Computed values

Formula	Symmetry	Functional	Remark	Result
BeGeP2	I-42d	AMSET without the carriers' screening of phonons (r²SCAN's bands fitted to HSE06's, with spin-orbit coupling)	-	μ_p at 600 K from AMSET 152 cm²/(V s); (S²σ)_max for hole doping (AMSET, T = 600 K) 62.2 μW/(cm K²); p-type Seebeck coefficient S (10¹⁹ cm⁻³, 600 K, AMSET) 420 uV/K; dimensionless figure of merit at 600 K, optimized over hole concentration, for an assumed phonon thermal conductivity 1.52; hole mobility μ_h at 600 K along the second-highest-mobility axis (AMSET) 155 cm²/(V s); Fröhlich scattering rate for holes in the pristine material at 600 K 22.5 per ps
Sn(PO4)F	Pnma	r2SCAN	-	cutoff MFP giving half of the total lattice thermal conductivity at 300 K by the BTE with the r2SCAN meta-GGA 20.0 nm; isotopically pure average lattice thermal conductivity at 300 K (r2SCAN, BTE) 4.00 W/mK; fractional four-phonon contribution to the inverse lifetime of heat-carrying phonons at 300 K from Boltzmann transport theory at the r2SCAN level 26.0 %
GaSiO₃	I4₁/a	r²SCAN0	-	enthalpy of formation -2.45 eV atom⁻¹
MnAlSn	P4/nmm	r2SCAN	-	V/N 18.3 Å³ per atom
Mg2C3	C2/m	HSE06	-	computed band-gap energy 2.30 eV
LiSrCd4	P6/mmm	r2SCAN	-	magnetization M 0.00 μB/atom
Mn₂HoPN	Cmcm	r2SCAN	4f moments left out	maximum on-site magnetic moment 2.72 Bohr magnetons; magnetisation μ_0M 0.00 T; magnitude of the spin polarization at the Fermi level 0.00 %; energy of the lowest non-ferromagnetic order relative to the ferromagnetic state -181 meV per magnetic atom
strontium ruthenium tantalum oxide (Sr₂RuTaO₆)	P4/mmm	r2SCAN	-	compression modulus 189 GPa